Calculated properties

[r²SCAN] ScKS₂O₈ (C2/m) (remark: doubtful: two programs disagree under PBEsol): interaxial angle β in the conventional cell = 94.00 deg
[r²SCAN] Ag-Bi compound Ag₃Bi₂ (C2/m) (remark: doubtful): interaxial angle β in the conventional cell = 117.2 deg
[GGA-PBEsol] CdFe₃N₄ (cadmium iron nitride) (Pc) (remark: doubtful): interaxial angle β in the conventional cell = 109.2 deg, avg. NN distance at the Cd site (4 neighbors) = 2.186 Å
[GGA-PBEsol] Na₂I₃Br (C2/m) (remark: doubtful): interaxial angle β in the conventional cell = 108.2 deg
[GGA-PBEsol] UZn₂P₂O₁₀ (C2/m) (remark: doubtful): interaxial angle β in the conventional cell = 110.4 deg
[GGA-PBEsol] Ga₃B₅N₆Sb₂ (Pm): interaxial angle β in the conventional cell = 90.56 deg